Computed values

## cubic In₂O₃, pair made of interstitial H and C at the O position, charge 0, spin 1/2, about C1 symmetry, nucleus: In with 5 O at 2.12 to 2.22 Å, 1 H at 2.21 Å and 1 C at 2.48 Å, 2.48 Å from the atom with the most spin
HSE06 results
remark: this charge is never the stable one; the isotropic part lacks core polarization
¹¹⁵In HFC tensor principal value closest to zero: 9.15 MHz
A(¹¹⁵In) principal value (second largest in magnitude): 12.3 MHz
A(¹¹⁵In) principal value (largest in magnitude): 80.8 MHz